Simulation summary

monolayer GaSe-type AlSe on a polar monolayer of CuInP2Se6, √3×√3 on 1×1 cells, rotated by 30°, the polar layer strained to fit, the polar layer's dipole towards GaSe-type AlSe, which lies on its side with the Cu by r2SCAN+rVV10 (remark: not checked against measurements) -> conduction band offset (GaSe-type AlSe's edge minus the polar layer's) 0.472 eV, conduction band edge of GaSe-type AlSe relative to the vacuum below the polar layer -4.217 eV
monolayer GaSe on a polar monolayer of α-In2Se3-type Al2Se3, 1×1 on 1×1 cells, the polar layer strained to fit, the polar layer's dipole towards GaSe, which lies on its fourfold side by r2SCAN+rVV10 (remark: not checked against measurements) -> conduction-band offset (CBO) of GaSe with respect to the polar layer -0.585 eV, conduction band edge Ec of GaSe with respect to the vacuum level beneath the polar layer -5.407 eV